CdCuHf (P4/nmm) was studied in optPBE-vdW, where its density of states within about 0.2 eV of the Fermi level equals 0.874 states/eV per atom.
Within r2SCAN meta-GGA, YAl2 (P6/mmm) (+2% biaxial strain in the (0001) plane, other dimensions held) is found to have a mean distance to the nearest neighbour of 2.841 Å, a shortest distance from Y to its first shell of neighbours of 3.205 Å and a longest distance from Y to its first shell of neighbours of 3.580 Å.
In the lab, AlTi3 (P63/mmc) shows a band gap of 0 eV (metallic, no gap). Within HISS, L12 AlTi3 (Pm-3m) is found to have a calculated band gap of 0.00 eV.
Within rVV10, SnZrHf2Se4S4 (C2/m) is found to have a volume of 24.8 Å³ per atom.
AlGeTe (R-3m) was studied in PET-OMat-S+D3(BJ) (machine-learned potential), where its energy of formation equals -0.23 eV per atom.
Within HSE06+D3(BJ), PoCl (C2/m) is found to have a lowest optical phonon at the zone centre (negative if imaginary) of 33.67 cm⁻¹.
Ag2CuC3N3S3 (Cm) (biaxially strained by +3.6% in the (001) plane, cell otherwise fixed) was studied in DFT (PBEsol), where its static permittivity equals 6.2.
Y4Hg3Zn (P4/mmm) (at 8 GPa) was studied in HSE06 hybrid DFT, where its density of states within about 0.2 eV of the Fermi level equals 0.580 states/eV per atom.
Within DFT-LDA, SnPb3S2Se2 (Cmmm) is found to have a volume of 25.7 Å³ per atom.
AlZnAsS (R3m) ((0001)-plane biaxial strain: -2.4%) was studied in PBEsol on HSE06 bands + spin-orbit coupling, where its electron mobility at 300 K (mean over directions) equals 645.8 cm²/(V s), its electron mobility at 300 K (in the strained plane, on average) equals 588.6 cm²/(V s), its electron mobility at 300 K (normal to the strained plane) equals 760.2 cm²/(V s), its hole mobility at 300 K (mean over directions) equals 154.6 cm²/(V s), its hole mobility at 300 K (in the strained plane, on average) equals 215.7 cm²/(V s) and its hole mobility at 300 K (normal to the strained plane) equals 32.17 cm²/(V s).
Within r2SCAN meta-GGA, Cd4SSeTe2 (P-42m) (under +2.25% shear between [001] and [100]) (remark: without LO-TO splitting) is found to have a top optical phonon of 239 cm⁻¹.
MoZrSe3Te (P3m1) (under an applied pressure of 1 GPa) was studied in DFT-LDA, where its volume equals 21.5 Å³ per atom.
Within DFT (PBEsol), Zr2P2O (C2/m) is found to have an energy of formation of -1.69 eV per atom.
Within HISS, Na2HgSiSe4 (I-42m) is found to have a calculated band gap of 2.74 eV.
Sn2Ge9Pb (P3m1) was studied in optB88-vdW, where its volume equals 27.8 Å³ per atom.
AlScO3 (P2_1/m) ((100)-plane biaxial strain: -1.5%) was studied in DFT (PBEsol), where its energy relative to the unstrained cell equals 4.075 meV/atom and its mean in-plane stress, positive in tension equals -3.716 GPa.
Within HSE06 hybrid DFT, Zn6ScY (P4/mmm) is found to have a lowest optical phonon at the zone centre (negative if imaginary) of 55.04 cm⁻¹.
InSc3N4 (I4/mmm) (under an applied pressure of 4.5 GPa) was studied in evGW@r2SCAN, where its calculated band gap equals 1.91 eV.
Within DFT-LDA, AlGaIn6As8 (R3m) (remark: doubtful: it includes the strain energy of another functional's geometry) is found to have an energy of formation of -0.24 eV per atom.
Within revTPSS, Ga2Pt2Ba (I4/mmm) (in the unit cell of BaAu2Ga2) is found to have a calculated band gap of 0.00 eV.
Within DFT-LDA, SnCr2Ge3 (Amm2) is found to have a density of states within about 0.4 eV of the Fermi level of 0.479 states/eV per atom.
Within revTPSS, GaAl2N2Sb (I-4m2) (on the lattice of GaAl2N2As) is found to have a density of states within about 0.2 eV of the Fermi level of 0.255 states/eV per atom.
Within r2SCAN meta-GGA, Zn5Cd2O7 (R3m) is found to have an energy of formation of -1.45 eV per atom.
SnY2N (R-3m) was studied in r2SCAN meta-GGA, where its density of states within about 0.2 eV of the Fermi level equals 0.266 states/eV per atom, its mean Fermi velocity equals 6.074 10⁵ m/s, its Drude plasma energy (mean over directions) equals 3.872 eV, its Drude plasma energy (in the basal plane) equals 4.488 eV, its resistivity times mean free path, ρλ (mean over directions) equals 22.69 10⁻¹⁶ Ω m² and its resistivity times mean free path, ρλ (in the basal plane) equals 17.37 10⁻¹⁶ Ω m².
Within DFT (PBEsol), HfSi5C6 (R3) is found to have a bulk modulus of 201 GPa.
Within DFT (PBEsol), WSr2BaO6 (C2/m) is found to have a highest zone-centre vibration of the computed cell of 778.0 cm⁻¹.
GaCoBa2 (R3m) (+1% [11-20] uniaxial strain) was studied in HSE06 hybrid DFT, where its density of states within about 0.2 eV of the Fermi level equals 0.872 states/eV per atom, its energy relative to the unstrained cell equals -0.001 meV/atom and its uniaxial stress, positive in tension equals -0.039 GPa.
Na2Sb2STe2Se (P1) was studied in PET-OMAD-S (machine-learned potential), where its volume equals 28.9 Å³ per atom.
AlScYN3 (P3m1) (+0.8% [1-100] uniaxial strain) was studied in SCAN0, where its calculated band gap equals 2.33 eV.
Mg2CaI6 (C2/m) was studied in HSE06+D3, where its density equals 4.155 g/cm³, its mean distance to the nearest neighbour equals 2.944 Å, its lattice constant a equals 18.74 Å, its lattice constant b equals 4.259 Å, its lattice constant c equals 8.788 Å and its β of the conventional cell equals 104.3 °.
Within LDA (VWN), NbTiGe2Si2 (C2) is found to have a density of states within about 0.2 eV of the Fermi level of 0.306 states/eV per atom.
InCaO2I (C2/m) was studied in HSE06 hybrid DFT, where its density equals 5.015 g/cm³, its mean distance to the nearest neighbour equals 2.379 Å, its lattice constant a equals 11.30 Å, its lattice constant b equals 4.044 Å, its lattice constant c equals 9.307 Å and its β of the conventional cell equals 102.1 °.